Computed values

Formula & Symmetry & System & Functional & Remark & Result \\
\hline
MoRu6 & - & (001)-oriented film, ~12 Å slab cut parallel to {210} of the cubic parent structure, with Ni occupying the outermost Ru sites & HISS & - & electronic density of states near the Fermi level (within about 0.2 eV) 0.657 states/eV per atom \\
AgZn4 & #87 & - & DFT-PBEsol & - & electronic density of states near the Fermi level (within about 0.2 eV) 0.281 states/eV per atom \\
TaCu2Al & #123 & - & DFT-r2SCAN & - & electronic density of states near the Fermi level (within about 0.2 eV) 0.440 states/eV per atom; mean Fermi speed 6.486 10⁵ m/s \\
Ir8Rh2Co & C2/m & (100) surface, 13.2 Å film & r²SCAN+rVV10 & - & electronic density of states near the Fermi level (within about 0.2 eV) 1.114 states/eV per atom; spin polarization around the Fermi energy -11.34 %; highest spin magnetic moment among all atomic sites 2.033 μ_B \\
TaPd2Cu(110) slab & #123 & slab thickness = 6.0 Å & DFT (LDA) & doubtful & electronic density of states near the Fermi level (within about 0.2 eV) 0.542 states/eV per atom \\
VCr2Mn & F-43m & (110) surface, 10.0 Å film & DFT-PBEsol & doubtful & electronic density of states near the Fermi level (within about 0.2 eV) 0.882 states/eV per atom; spin polarization around the Fermi energy -3.84 %; highest spin magnetic moment among all atomic sites 1.276 μ_B \\
LaAg2Zn & - & (11-20)-oriented film, around 11 Å in thickness, indices relative to the ordered structure's axes, outermost Ag exchanged for Cu & DFT-PBEsol & - & electronic density of states near the Fermi level (within about 0.2 eV) 0.760 states/eV per atom \\
Pd5Zn6(010) slab & #12 & slab thickness = 12.8 Å & DFT-PBEsol & - & electronic density of states near the Fermi level (within about 0.2 eV) 0.308 states/eV per atom \\
CrB-type SrGe(001) slab & #63 & slab thickness = 14.5 Å & DFT-PBEsol & - & electronic density of states near the Fermi level (within about 0.2 eV) 0.258 states/eV per atom \\
WMoGe2Si2(010) slab & #38 & slab thickness = 9.2 Å & HISS & doubtful & electronic density of states near the Fermi level (within about 0.2 eV) 0.300 states/eV per atom \\
CoNi & C2/m & (001) surface, 11.3 Å film & DFT-PBEsol & - & electronic density of states near the Fermi level (within about 0.2 eV) 1.167 states/eV per atom; spin polarization around the Fermi energy -73.65 %; highest spin magnetic moment among all atomic sites 1.736 μ_B \\
WIr & - & (110)-oriented film, thickness ≈ 8 Å, indexed as {100} in the underlying cubic cell & mBEEF & - & electronic density of states near the Fermi level (within about 0.2 eV) 0.875 states/eV per atom \\
PdNi2Sn4 & #12 & - & DFT-PBEsol & - & electronic density of states near the Fermi level (within about 0.2 eV) 0.378 states/eV per atom \\
PdPtSb2 & P-3m1 & (10-10) surface, 10.7 Å film & v2-sregTM & doubtful & electronic density of states near the Fermi level (within about 0.2 eV) 0.529 states/eV per atom \\
Ir4Al & - & (100)-oriented film, ~9 Å slab cut parallel to {310} of the cubic parent structure, with Cu occupying the outermost Ir sites & DFT-PBEsol & - & electronic density of states near the Fermi level (within about 0.2 eV) 0.837 states/eV per atom \\
Pd6Au2Ag(001) slab & #12 & slab thickness = 7.9 Å & HSE12s & - & electronic density of states near the Fermi level (within about 0.2 eV) 0.644 states/eV per atom \\
CoSeS & #156 & two-dimensional crystal, 3-layer & DFT-r2SCAN & - & electronic density of states near the Fermi level (within about 0.2 eV) 0.591 states/eV per atom \\
Ta2Mo & #139 & - & DFT (LDA) & - & electronic density of states near the Fermi level (within about 0.2 eV) 0.944 states/eV per atom; mean Fermi speed 4.930 10⁵ m/s \\
RuRh2NiAl4(110) slab & #99 & slab thickness = 10.5 Å & DFT-HSE06 & - & electronic density of states near the Fermi level (within about 0.2 eV) 0.237 states/eV per atom \\
Pd2Te3(10-11) slab & #167 & slab thickness = 8.6 Å & DFT-r2SCAN & - & electronic density of states near the Fermi level (within about 0.2 eV) 0.512 states/eV per atom \\
Pt2AgB(110) slab & #11 & slab thickness = 12.5 Å & DFT-PBEsol & - & electronic density of states near the Fermi level (within about 0.2 eV) 0.308 states/eV per atom \\
Sc3Se2S(100) slab & #71 & slab thickness = 7.5 Å & r²SCAN+SOC & - & electronic density of states near the Fermi level (within about 0.2 eV) 0.619 states/eV per atom \\
CuZn2Al(100) slab & #139 & slab thickness = 5.6 Å & DFT-r2SCAN & doubtful & electronic density of states near the Fermi level (within about 0.2 eV) 0.337 states/eV per atom \\
TiBi4(001) slab & #15 & slab thickness = 6.8 Å & DFT-PBEsol & doubtful: the cells may differ in a second way, such as a distortion that only some of them made, so their differences needn't come from the stated change & electronic density of states near the Fermi level (within about 0.2 eV) 0.502 states/eV per atom \\